* monoclinic Pd25Ta9Zn2 (space group C2, No. 5), far pair: rev-vdW-DF2 density of states within about 0.4 eV of the Fermi level 0.455 states/eV per atom